Calculated properties

When VCr2S4 (space group C2/m) is calculated with r2SCAN meta-GGA, the mean electron mass is 1.80 electron masses.
We ran r2SCAN+rVV10 on Ag2HgSnSeS3 (space group Cm) and found that its electron mass (along b) is 0.068 m_e, its electron mass (at 6° from a) is 0.074 m_e and its electron mass (at 6° from the normal to the ab plane) is 0.10 m_e.
When MnMg2K3F9 (space group P-3m1) is calculated with r2SCAN+U, the net moment is 0.33 μB per atom.
We ran r2SCAN meta-GGA on Y2Ag3SnS6 (space group C2/m) and found that its colour CIELAB (L*) is 59, its colour CIELAB (a*) is -3, its colour CIELAB (b*) is 0.00 and its colour CIELAB (C*) is 3.